DFT results

r2SCAN-D4//PBE0-D3(BJ) predicts that the gas-phase reaction PtCl2(cod) → PtCl(cod) + Cl (cod: 1,5-cyclooctadiene) (remark: not checked against measurements) has a bond dissociation enthalpy at 298 K of 361.7 kJ/mol.
ωB97M(2)//PBE0-D3(BJ) gives the gas-phase reaction Ru(tBu-amd)2(CO)2 → Ru(tBu-amd)(CO)2 + tBu-amd (tBu-amd: N,N'-di-tert-butylacetamidinato) (remark: not checked against measurements) a bond dissociation enthalpy at 298 K of 349.8 kJ/mol.
r2SCAN-D4//PBE0-D3(BJ) gives the gas-phase reaction AlMe2Br → AlMe2 + Br (remark: not checked against measurements) a bond dissociation enthalpy at 298 K of 437.2 kJ/mol.
PBE0-D3(BJ) predicts that the gas-phase reaction BCpMe2 → BMe2 + Cp (remark: not checked against measurements) has a bond dissociation enthalpy at 298 K of 350.1 kJ/mol and a reaction entropy at 298 K and 1 bar of 195 J/(mol K).
r2SCAN-D4//PBE0-D3(BJ) predicts that the gas-phase reaction YCl3(PH3) → YCl3 + PH3 (remark: not checked against measurements) has a bond dissociation enthalpy at 298 K of 81.7 kJ/mol.
ωB97M(2)//PBE0-D3(BJ) gives the gas-phase reaction Cu(C5Me5) → Cu + C5Me5 (remark: not checked against measurements) a bond dissociation enthalpy at 298 K of 212.0 kJ/mol.
r2SCAN-D4//PBE0-D3(BJ) predicts that the gas-phase reaction GaCl2(dmp) → GaCl2 + dmp (dmp: 3-dimethylaminopropyl) (remark: not checked against measurements) has a bond dissociation enthalpy at 298 K of 380.6 kJ/mol.
PBE0-D3(BJ) gives the gas-phase reaction GaBr3(PMe3) → GaBr3 + PMe3 (remark: this method missed its lab check) a bond dissociation enthalpy at 298 K of 154.2 kJ/mol and a reaction entropy at 298 K and 1 bar of 161 J/(mol K).
r2SCAN-D4//PBE0-D3(BJ) gives the gas-phase reaction BaCp2 → BaCp + Cp (remark: not checked against measurements) a bond dissociation enthalpy at 298 K of 362.2 kJ/mol.
CCSD(T)//PBE0-D3(BJ) predicts that the gas-phase reaction BBr3(OH2) → BBr3 + H2O has a bond dissociation enthalpy at 298 K of 27.0 kJ/mol.
ωB97M-V//PBE0-D3(BJ) predicts that the gas-phase reaction AlH3(NHMe2) → AlH3 + HNMe2 (remark: this method missed its lab check) has a bond dissociation enthalpy at 298 K of 134.3 kJ/mol, a Gibbs energy of reaction at 298 K and 1 bar of 91 kJ/mol, a Gibbs energy of reaction at 500 K and 1 bar of 62 kJ/mol and a Gibbs energy of reaction at 700 K and 1 bar of 33 kJ/mol.
r2SCAN-D4//PBE0-D3(BJ) predicts that the gas-phase reaction MoCl4(NMe2) → MoCl4 + NMe2 (remark: not checked against measurements) has a bond dissociation enthalpy at 298 K of 174.0 kJ/mol.
ωB97M-V//PBE0-D3(BJ) predicts that the gas-phase reaction SbCl3(py) → SbCl3 + pyridine (py: pyridine) (remark: not checked against measurements) has a bond dissociation enthalpy at 298 K of 47.8 kJ/mol, a Gibbs energy of reaction at 298 K and 1 bar of 3 kJ/mol, a Gibbs energy of reaction at 500 K and 1 bar of -31 kJ/mol and a Gibbs energy of reaction at 700 K and 1 bar of -65 kJ/mol.
ωB97M-V//PBE0-D3(BJ) predicts that the gas-phase reaction SiMe3(Me-amd) → SiMe2(Me-amd) + Me (Me-amd: N,N'-dimethylacetamidinato) has a bond dissociation enthalpy at 298 K of 354.1 kJ/mol, a Gibbs energy of reaction at 298 K and 1 bar of 307 kJ/mol, a Gibbs energy of reaction at 500 K and 1 bar of 272 kJ/mol and a Gibbs energy of reaction at 700 K and 1 bar of 238 kJ/mol.
CCSD(T)//PBE0-D3(BJ) predicts that the gas-phase reaction TaF5(thf) → TaF5 + THF (thf: tetrahydrofuran) (remark: not checked against measurements) has a bond dissociation enthalpy at 298 K of 130.0 kJ/mol.
PBE0-D3(BJ) predicts that the gas-phase reaction SiCl3(hfac) → SiCl3 + hfac (hfac: hexafluoroacetylacetonato) (remark: not checked against measurements) has a bond dissociation enthalpy at 298 K of 386.8 kJ/mol and a reaction entropy at 298 K and 1 bar of 206 J/(mol K).
ωB97M(2)//PBE0-D3(BJ) gives the gas-phase reaction ZrCp(OH)3 → ZrCp(OH)2 + OH (remark: not checked against measurements) a bond dissociation enthalpy at 298 K of 490.6 kJ/mol.
ωB97M-V//PBE0-D3(BJ) predicts that the gas-phase reaction AuCl(SMe2) → AuCl + Me2S (remark: this method missed its lab check) has a bond dissociation enthalpy at 298 K of 201.7 kJ/mol, a Gibbs energy of reaction at 298 K and 1 bar of 157 kJ/mol, a Gibbs energy of reaction at 500 K and 1 bar of 126 kJ/mol and a Gibbs energy of reaction at 700 K and 1 bar of 95 kJ/mol.
ωB97M(2)//PBE0-D3(BJ) predicts that the gas-phase reaction Cr(CO)5(N2) → Cr(CO)5 + N2 (remark: this method missed its lab check) has a bond dissociation enthalpy at 298 K of 100.4 kJ/mol.
ωB97M-V//PBE0-D3(BJ) predicts that the gas-phase reaction Sc(nPr)Cl2 → ScCl2 + nPr (remark: not checked against measurements) has a bond dissociation enthalpy at 298 K of 279.0 kJ/mol, a Gibbs energy of reaction at 298 K and 1 bar of 224 kJ/mol, a Gibbs energy of reaction at 500 K and 1 bar of 185 kJ/mol and a Gibbs energy of reaction at 700 K and 1 bar of 147 kJ/mol.
ωB97M-V//PBE0-D3(BJ) predicts that the gas-phase reaction IrCp(vtms)(CO) → IrCp(CO) + SiMe3(vinyl) (vtms: vinyltrimethylsilane) (remark: not checked against measurements; a ground state's spin is unsure) has a bond dissociation enthalpy at 298 K of 253.2 kJ/mol, a Gibbs energy of reaction at 298 K and 1 bar of 189 kJ/mol, a Gibbs energy of reaction at 500 K and 1 bar of 143 kJ/mol and a Gibbs energy of reaction at 700 K and 1 bar of 99 kJ/mol.
ωB97M-V//PBE0-D3(BJ) gives the gas-phase reaction InMe2(nBu) → InMe2 + nBu (remark: not checked against measurements) a bond dissociation enthalpy at 298 K of 252.4 kJ/mol, a Gibbs energy of reaction at 298 K and 1 bar of 198 kJ/mol, a Gibbs energy of reaction at 500 K and 1 bar of 158 kJ/mol and a Gibbs energy of reaction at 700 K and 1 bar of 119 kJ/mol.
ωB97M(2)//PBE0-D3(BJ) gives the gas-phase reaction Ta(CH2Ph)Cl4 → TaCl4 + CH2Ph a bond dissociation enthalpy at 298 K of 205.1 kJ/mol.
ωB97M-V//PBE0-D3(BJ) gives the gas-phase reaction Zr(NMe2)3(OEt) → Zr(NMe2)3 + OEt (remark: not checked against measurements) a bond dissociation enthalpy at 298 K of 481.6 kJ/mol, a Gibbs energy of reaction at 298 K and 1 bar of 432 kJ/mol, a Gibbs energy of reaction at 500 K and 1 bar of 394 kJ/mol and a Gibbs energy of reaction at 700 K and 1 bar of 357 kJ/mol.
ωB97M-V//PBE0-D3(BJ) gives the gas-phase reaction W(NtBu)2Me2 → W(NtBu)2Me + Me a bond dissociation enthalpy at 298 K of 329.4 kJ/mol, a Gibbs energy of reaction at 298 K and 1 bar of 279 kJ/mol, a Gibbs energy of reaction at 500 K and 1 bar of 244 kJ/mol and a Gibbs energy of reaction at 700 K and 1 bar of 211 kJ/mol.
ωB97M(2)//PBE0-D3(BJ) gives the gas-phase reaction Si(SiMe3)Cl3 → SiCl3 + SiMe3 a bond dissociation enthalpy at 298 K of 351.5 kJ/mol.
ωB97M-V//PBE0-D3(BJ) gives the gas-phase reaction HfCp(OMe)3 → HfCp(OMe)2 + OMe (remark: not checked against measurements) a bond dissociation enthalpy at 298 K of 463.1 kJ/mol, a Gibbs energy of reaction at 298 K and 1 bar of 411 kJ/mol, a Gibbs energy of reaction at 500 K and 1 bar of 374 kJ/mol and a Gibbs energy of reaction at 700 K and 1 bar of 336 kJ/mol.
ωB97M-V//PBE0-D3(BJ) gives the gas-phase reaction Cu(nacnac)2 → Cu(nacnac) + nacnac (nacnac: N,N'-dimethyl-2,4-pentanediiminato) (remark: not checked against measurements) a bond dissociation enthalpy at 298 K of 255.1 kJ/mol, a Gibbs energy of reaction at 298 K and 1 bar of 187 kJ/mol, a Gibbs energy of reaction at 500 K and 1 bar of 140 kJ/mol and a Gibbs energy of reaction at 700 K and 1 bar of 94 kJ/mol.
ωB97M-V//PBE0-D3(BJ) predicts that the gas-phase reaction Mo(CO)5(N2) → Mo(CO)4(N2) + CO (remark: this method missed its lab check) has a bond dissociation enthalpy at 298 K of 149.9 kJ/mol, a Gibbs energy of reaction at 298 K and 1 bar of 101 kJ/mol, a Gibbs energy of reaction at 500 K and 1 bar of 67 kJ/mol and a Gibbs energy of reaction at 700 K and 1 bar of 32 kJ/mol.
PBE0-D3(BJ) gives the gas-phase reaction Ir(iPr-amd)(CO)2 → Ir(iPr-amd)(CO) + CO (iPr-amd: N,N'-diisopropylacetamidinato) (remark: not checked against measurements) a bond dissociation enthalpy at 298 K of 296.0 kJ/mol and a reaction entropy at 298 K and 1 bar of 156 J/(mol K).
CCSD(T)//PBE0-D3(BJ) gives the gas-phase reaction La(OH)3 → La(OH)2 + OH (remark: not checked against measurements) a bond dissociation enthalpy at 298 K of 502.0 kJ/mol.
r2SCAN-D4//PBE0-D3(BJ) gives the gas-phase reaction TiCp(NH2)3 → TiCp(NH2)2 + NH2 (remark: not checked against measurements) a bond dissociation enthalpy at 298 K of 319.3 kJ/mol.